{"compound": "the reaction HCOOH* → COOH* + H* on Mo(321) precovered with 3.6 N(CH3)2 per nm²", "system": "1.11 nm² cell", "method": "harmonic transition-state theory on r²SCAN+rVV10//rev-vdW-DF2", "remark": "the same calculation in rev-vdW-DF2 missed its lab check on clean surfaces' barriers; any barrier to entering the layer is left out", "base-10 logarithm of the reaction probability per incident gas molecule at 300 °C, if not blocked by the layer": 0.0}
{"compound": "Rh(Me-amd)(CO)2* → Rh(CH3NC(CH3)NCH2)(CO)2* + H* on Rh(111) with 23.5 B nm⁻² preadsorbed", "system": "1.57 nm² cell, Me-amd: N,N'-dimethylacetamidinate", "method": "harmonic transition-state theory on r²SCAN+rVV10//rev-vdW-DF2", "remark": "the same calculation in rev-vdW-DF2 missed its lab check on clean surfaces' barriers; the layer has a lower arrangement that the search missed; the surface itself rearranges; the search may have missed a lower arrangement of the layer; the slab's lower magnetic state isn't used", "log₁₀ of the surface reaction probability per collision from the gas phase at 300 °C": 0.0}
{"compound": "reaction CH3CH(CH3)OH* → CH3CH(CH3)O* + H* on Ru(0001) precovered with 1.3 COD per nm²", "system": "1.59 nm² cell, cod: 1,5-cyclooctadiene", "method": "harmonic transition-state theory on r²SCAN+rVV10//rev-vdW-DF2", "remark": "the same calculation in rev-vdW-DF2 missed its lab check on clean surfaces' barriers; any barrier to entering the layer is left out; may be too fast, as any rise to the separated fragments isn't counted", "base-10 logarithm of the reaction probability per incident gas molecule at 300 °C, if not blocked by the layer": -0.1}
{"compound": "SiH3N(CH3)2* → SiH2N(CH3)2* + H* on Si-terminated C54-TiSi2(111) with 13.2 F/nm² preadsorbed", "system": "in-plane cell area 1.36 nm²", "method": "harmonic transition-state theory on rev-vdW-DF2", "remark": "this method missed its lab check on clean surfaces' barriers; the layer has a lower arrangement that the search missed; the barrier may be too high, as the path starts above the reactants' lowest state; the surface itself rearranges; counts from the reactant's rearranged layer; the top may be too high, as its layer is in a higher form than the reactant's; the search may have missed a lower arrangement of the layer; may include a further rebuilding of the surface; the layer is metastable; any barrier to entering the layer is left out; may be too fast, as any rise to the separated fragments isn't counted", "base-10 logarithm of the reaction probability per incident gas molecule at 300 °C, if not blocked by the layer": -1.5}
{"compound": "reaction Ti(CH3)Cl3* → TiCl3* + CH3* on Al-terminated γ-TiAl(110) precovered with 8.8 Cl per nm²", "system": "in-plane cell area 1.37 nm²", "method": "harmonic transition-state theory on RPBE//rev-vdW-DF2", "remark": "the layer has a lower arrangement that the search missed; the surface itself rearranges; counts from the reactant's rearranged layer; the top may be too high, as its layer is in a higher form than the reactant's; the search may have missed a lower arrangement of the layer; may include a further rebuilding of the surface; the layer is metastable; no saddle, and the path may rise further; may be too fast, as any rise to the separated fragments isn't counted", "base-10 logarithm of the reaction probability per incident gas molecule at 300 °C, if not blocked by the layer": -40.5}
{"compound": "O2* splitting into 2 O* on Ir(111) precovered with 1.9 hfac per nm²", "system": "1.61 nm² cell, hfac: hexafluoroacetylacetonate", "method": "harmonic transition-state theory on optB88-vdW//rev-vdW-DF2", "remark": "the same calculation in rev-vdW-DF2 missed its lab check on clean surfaces' barriers; any barrier to entering the layer is left out", "base-10 logarithm of the reaction probability per incident gas molecule at 300 °C, if not blocked by the layer": 0.0}
{"compound": "elementary step SiH3N(CH3)2* → N(CH3)2* + SiH3* on the Si-terminated tetragonal MoSi2(112) slab bearing 1.8 C6H6 species per nm²", "system": "in-plane cell area 1.65 nm²", "method": "harmonic transition-state theory on RPBE//rev-vdW-DF2", "remark": "the barrier may be too high, as the path starts above the reactants' lowest state; the surface itself rearranges; any barrier to entering the layer is left out; may be too fast, as any rise to the separated fragments isn't counted", "base-10 logarithm of the reaction probability per incident gas molecule at 300 °C, if not blocked by the layer": -21.5}
{"compound": "the reaction Al(CH3)2Cl* → Al(CH3)Cl* + CH3* on Al/Co-terminated CoAl(110) precovered with 14.3 Al per nm²", "system": "0.91 nm² cell", "method": "harmonic transition-state theory on rev-vdW-DF2", "remark": "this method missed its lab check on clean surfaces' barriers; may be too fast, as any rise to the separated fragments isn't counted", "log₁₀ of the surface reaction probability per collision from the gas phase at 300 °C": 0.0}
{"compound": "the reaction MoO2Cl2* → MoOCl2* + O* on Si-terminated Mo3Si(110) precovered with 7.4 Cl per nm²", "system": "1.35 nm² cell", "method": "harmonic transition-state theory on rev-vdW-DF2", "remark": "this method missed its lab check on clean surfaces' barriers; the layer rearranges into a higher form than its reference, and a lower one may exist; any barrier to entering the layer is left out; may be too fast, as any rise to the separated fragments isn't counted", "base-10 logarithm of the reaction probability per incident gas molecule at 300 °C, if not blocked by the layer": -1.2}
{"compound": "reaction Al(CH3)3* → Al(CH3)2* + CH3* on Al/Ni-terminated NiAl(110) precovered with 1.2 dmap per nm²", "system": "1.64 nm² cell, dmap: 1-dimethylamino-2-propoxide", "method": "harmonic transition-state theory on rev-vdW-DF2", "remark": "this method missed its lab check on clean surfaces' barriers; counts from the reactant's rearranged layer; the top may be too high, as its layer is in a higher form than the reactant's; the search may have missed a lower arrangement of the layer; may be too fast, as any rise to the separated fragments isn't counted", "base-10 logarithm of the reaction probability per incident gas molecule at 300 °C, if not blocked by the layer": -0.2}
{"compound": "CoH(PF3)4* → Co(PF3)4* + H* on Co/Si-terminated CoSi(100) with 5.1 preadsorbed CH3 per nm²", "system": "in-plane cell area 1.56 nm²", "method": "harmonic transition-state theory on rev-vdW-DF2", "remark": "this method missed its lab check on clean surfaces' barriers; the barrier may be too high, as the path starts above the reactants' lowest state; may be too fast, as any rise to the separated fragments isn't counted", "base-10 logarithm of the reaction probability per incident gas molecule at 300 °C, if not blocked by the layer": -7.0}
{"compound": "the reaction Si3H8* → SiH3SiHSiH3* + H* on Ni-terminated δ-Ni2Si(100) (axes b < a < c) precovered with 5.7 CO per nm²", "system": "1.05 nm² cell", "method": "harmonic transition-state theory on rev-vdW-DF2", "remark": "this method missed its lab check on clean surfaces' barriers", "base-10 logarithm of the reaction probability per incident gas molecule at 300 °C, if not blocked by the layer": 0.0}
{"compound": "Ni(CH2CHCH2)2* → Ni(CH2CHCH2)(CH2CHCH)* + H* on Ni/Si-terminated NiSi(111) with 2.6 preadsorbed N(CH3)2 per nm²", "system": "in-plane cell area 1.16 nm²", "method": "harmonic transition-state theory on r²SCAN+rVV10//rev-vdW-DF2", "remark": "the same calculation in rev-vdW-DF2 missed its lab check on clean surfaces' barriers; the layer rearranges into a higher form than its reference, and a lower one may exist; any barrier to entering the layer is left out; may be too fast, as any rise to the separated fragments isn't counted", "base-10 logarithm of the reaction probability per incident gas molecule at 300 °C, if not blocked by the layer": 0.0}
{"compound": "reaction Co(tmeda)Cl2* → Co(CH3N(CH3)CH2CHN(CH3)CH3)Cl2* + H* on Si-terminated CoSi2(111) precovered with 6.1 I per nm²", "system": "1.49 nm² cell, tmeda: tetramethylethylenediamine", "method": "harmonic transition-state theory on RPBE//rev-vdW-DF2", "remark": "the barrier may be too high, as the path starts above the reactants' lowest state; the layer rearranges into a higher form than its reference, and a lower one may exist; the search may have missed a lower arrangement of the layer; may be too fast, as any rise to the separated fragments isn't counted", "base-10 logarithm of the reaction probability per incident gas molecule at 300 °C, if not blocked by the layer": -45.2}
{"compound": "dissociation of adsorbed Al(CH3)2Cl into adsorbed Al(CH3)2 and Cl on Al/Sc-terminated Al3Sc(111) at a preadsorbed Sc coverage of 10.3 nm⁻²", "system": "in-plane cell area 1.16 nm²", "method": "harmonic transition-state theory on rev-vdW-DF2", "remark": "this method missed its lab check on clean surfaces' barriers; no saddle was found on the path; may be too fast, as any rise to the separated fragments isn't counted", "log₁₀ of the surface reaction probability per collision from the gas phase at 300 °C": 0.0}
{"compound": "elementary step SiH2I2* → SiHI2* + H* on RuSi(110) (CsCl structure, Ru/Si termination) precovered with 7.2 Cl nm⁻²", "system": "in-plane cell area 0.97 nm²", "method": "harmonic transition-state theory on rev-vdW-DF2", "remark": "this method missed its lab check on clean surfaces' barriers; the surface itself rearranges; the layer rearranges into a higher form than its reference, and a lower one may exist; any barrier to entering the layer is left out", "base-10 logarithm of the reaction probability per incident gas molecule at 300 °C, if not blocked by the layer": -5.5}